At the r²SCAN+rVV10 level, bilayer α-In2Se3 with oppositely polarized layers (tetrahedral sides outward) sliding from AbBcA BaCcB into AbBcA CbAaC registry (at +2% biaxial strain, sites lettered from the bottom, anions in capitals) (remark: not checked against measurements) shows a lattice constant (fixed at the monolayer value under this strain) of 4.108 angstrom, a magnitude of the electrostatic potential step across a lone α-In2Se3 layer on this lattice of 1.325 V, a change in electrostatic potential difference across the slab (vacuum above minus vacuum below) of -34.4 mV, a switchable out-of-plane polarization P_2D (half the absolute change in dipole per area) of 0.152 pC/m, an E_b of 16.18 meV Å⁻² and a peak shear stress between the layers of 367 MPa.
According to ωB97X-D3(BJ), the gas-phase abstraction SiH(N(CH3)2)3 + OH → Si(N(CH3)2)3 + H2O has a length of the new oxygen–hydrogen bond in the second reaction product of 0.96 angstrom, a BO_Mayer(O–H) of the new bond in product 2 of 1.00 and a Hirshfeld atomic charge of O in the second reaction product of -0.33 e.
At the transition-state theory on CCSD(T)//PBE0-D3(BJ) level, the gas-phase reaction Si5H12 + H2O → Si(SiH3)3(OH) + SiH4 (remark: not checked against measurements; the barrier from the reactants' complex may be much higher) shows a log10 of the effective first-order rate constant in s⁻¹ for 100 Pa of coreactant at 200 °C of -17.8, a log10 of the effective first-order rate constant in s⁻¹ for 100 Pa of coreactant at 300 °C of -14.0 and a log10 of the effective first-order rate constant in s⁻¹ for 100 Pa of coreactant at 400 °C of -11.3.
According to B2GP-PLYP-D3(BJ)//ωB97X-D3(BJ), dissociative electron attachment to gas-phase CHClBr yielding H⁻ and CClBr (remark: not checked against measurements) has a thermochemical reaction threshold ΔE(0 K) of 3.21 eV.
According to PBEsol ΔSCF on r²SCAN+rVV10 geometries, an N atom (in C9H24N3Zr; bonded to 2 C and Zr; N-C 1.45 to 1.47 Å, N-Zr 2.12 Å) of reacted Zr(NEtMe)4 (split into C9H24N3Zr (on O and Si) and C3H8N (on Si)) on dried amorphous SiO2, with strained, exposed Si and 1.4 free OH per nm² (coverage 0.69 per nm²) (remark: not checked against measurements; one small patch, and a learned potential made the glass; the surface is metastable, as it has a lower form; other products may be lower) has a N 1s core-level shift with respect to N bound to 2 C and Zr in gaseous Zr(NEtMe)4 of -0.30 eV.
At the rev-vdW-DF2 level, SiH2(NHtBu)2 adsorbed on TiN(111), with a full layer of O in the places of the next N (coverage 0.68 per nm², intact) (remark: not checked against measurements; an idealized termination; at best metastable, as a reacted form is lower in r2SCAN+rVV10; a bond of the surface opens) shows an E_slab+ads − E_slab − E_ads,free of -1.36 eV.
According to RPBE//rev-vdW-DF2, CH2CH* on Si-terminated t-MoSi2(112) (remark: the same calculation in rev-vdW-DF2 missed its lab check) has a formation energy with CH4(g) and H2(g) as reference states of 2.18 eV.
At the LDA on r²SCAN+rVV10 geometries level, a 180° domain wall on the (100) plane of Pca2_1 ZrO2 (with the tetragonal pattern kept and the polar layers in register, strained across the polar axis by 0% along a and +1.5% along b) (remark: not checked against measurements) shows a wall energy of 186.5 mJ/m² and a domain-wall migration barrier for a one-step shift of the whole wall, with O staying in its cation tetrahedron of 76.3 mJ/m².
At the r²SCAN+rVV10 with PBEsol's Born charges and ε∞ level, rutile TiO2 with 1 Gd for Ti and 1 interstitial H in 8 formula units (lowest arrangement found, stress-free, space group P1, the ideal rutile cell's axes a ≤ b, single domain at 0 K and fixed strain) (remark: this method missed its lab check; the cell is polar, so this may be a frozen ferroelectric's response; undoped rutile TiO2 comes out much too soft) shows a large-signal permittivity along c over ±1 MV/cm of 66.6, an induced dipole moment per unit volume at 1 MV/cm along +c or −c, whichever is dielectrically stiffer of 5.66 μC cm⁻², a stored energy density at 1 MV/cm along c (stiffer field polarity) of 2.78 J/cm³, an electric polarisation induced by a 1 MV/cm field in the more polarisable sense of the c axis of 5.95 μC cm⁻² and a volumetric energy density stored on charging to 1 MV/cm along c with the softer bias polarity of 3.00 J/cm³.
At the r²SCAN+rVV10 level, the reaction Cl* + H* → HCl(g) (recombinative desorption) at neighbouring atoms of two dimers in one row (Ge-Cl and Ge-H) on otherwise H-passivated Si(001)-2×1 surface (2.36 nm² cell) (remark: not checked against measurements) shows a net reaction energy to the desorbed, separated products of 2.39 eV.
According to r²SCAN, an O atom (bonded to 2 In, 1 Ga and 1 Zn at 1.91 to 2.16 Å) in low-density non-crystalline InGaZnO4 (mass density 5.24 g/cm³) (defect-free, quenched sample 6) (remark: such values missed their lab check; a learned potential made the glass) has a ¹⁷O QCC (C_Q) of -2.09 MHz and a quadrupolar asymmetry parameter η_Q of 0.31.
At the r²SCAN-D4//ωB97X-D3(BJ) level, the gas-phase dissociation ScCl2(NEtMe) → ScCl2 + NEtMe (remark: not checked against measurements) shows a 0 K bond dissociation energy of 3.78 eV.